Computed values

PBEsol on HSE06 geometries predicts that a silicon substitutional on boron in c-boron nitride (charge 0, spin 1/2, about C3v symmetry, nucleus: N with 4 B at 1.55 to 1.57 Å, 3.94 Å from the atom with the most spin, mean of 3 alike) (remark: this charge is never the stable one; the cell is far too small for this state) has a ¹⁴N Fermi contact hyperfine constant of 16.2 MHz, a nitrogen-14 anisotropic hyperfine parameter (A∥ − a)/2 of 0.01 MHz, a quadrupolar coupling constant C_Q for nitrogen-14 of -0.15 MHz and a spin density integrated over the atom's Voronoi cell of 0.005 electrons.
r²SCAN on HSE06 geometries predicts that a vanadium substitutional on aluminum in aluminum nitride (charge +1, spin 1/2, about Cs symmetry, nucleus: N with 1 V at 1.87 Å and 3 Al at 1.92 to 1.96 Å, 1.87 Å from the atom with the most spin) (remark: sensitive to the k-mesh; in a test radical the isotropic part was over 25% off the all-electron value) has a ¹⁴N Fermi contact hyperfine constant of -3.65 MHz and a nitrogen-14 anisotropic hyperfine parameter (A∥ − a)/2 of 1.17 MHz.
HSE06 gives a defect pair of a silicon-on-nitrogen antisite and a titanium substitutional on silicon in beta-silicon nitride (charge 0, spin 1/2, on the N site with 3 Si at a mean 1.73 Å, about Cs symmetry, nucleus: N with 3 Si at 1.75 to 1.85 Å and 1 Ti at 2.35 Å, 2.35 Å from the atom with the most spin) a ¹⁴N Fermi contact hyperfine constant of -2.97 MHz, a nitrogen-14 anisotropic hyperfine parameter (A∥ − a)/2 of -0.31 MHz, a quadrupolar coupling constant C_Q for nitrogen-14 of -1.21 MHz, an asymmetry parameter η of 0.64, a spin density integrated over the atom's Voronoi cell of 0.010 electrons and a net s-electron spin within the atom's projector augmented-wave sphere of -0.001 electrons.